DFT results

Formula & Case & Method & Remark & Ionization energy [eV] \\
\hline
Hf₄S₅Se₃ & 2D sheet, -2.4% in-plane biaxial strain & RPBE & - & 5.5 \\
GeSb2STe3 & sheet, -0.8% uniaxial strain along a shortest lattice vector & r2SCAN & doubtful & 4.5 \\
SnS2 & sheet & LDA & - & 6.9 \\
InGa5Te6 & sheet, -1.2% biaxial strain in its plane & r2SCAN+D3(BJ) & - & 5.2 \\
BiGaGeSe₄ & 2D sheet & HSE06@PBE & - & 5.6 \\
I₂Li₄O & 2D sheet, +2.25% in-plane biaxial strain & LDA & - & 6.3 \\
BP & 2D sheet & HSE06 & - & 5.4 \\
Cl₆MnTi & 2D sheet & PBE+D2 & - & 6.2 \\
Sb2S3 & sheet & PBE & - & 5.9 \\
S₂W & 2D sheet & HSE06@PBE & - & 5.9 \\
InSbSTe2 & sheet, on the lattice of BiSbSTe2 & r2SCAN & doubtful & 5.9 \\
Se₆SnTiZr & 2D sheet, +2.4% in-plane biaxial strain & PBEsol & - & 5.8 \\
As2Se3 & sheet, +1.2% uniaxial strain in its plane, at right angles to a shortest lattice vector & r2SCAN & - & 5.4 \\
MoS₂ & 2D sheet & r2SCAN & - & 6.1 \\
MnNiP₂S₆ & 2D sheet, uniaxially strained by +1% along a shortest lattice vector & PBE & - & 5.3 \\
O₂PbSn & 2D sheet, +4% in-plane biaxial strain & LAK & doubtful: the cell isn't fully relaxed & 5.7 \\